Computed values

Compound	Functional	Remark	Result
gas-phase dissociation GeMe3(NH2)⁺ → GeMe2(NH2) + CH3⁺	ωB97M-V//ωB97X-D3(BJ)	not checked against measurements	D(0 K) 4.64 eV
one adsorbed Mo atom at a close-packed step edge of Mo(110)	GGA-PBEsol	-	relative energy of the lower-edge step site (terrace = 0) -0.640 eV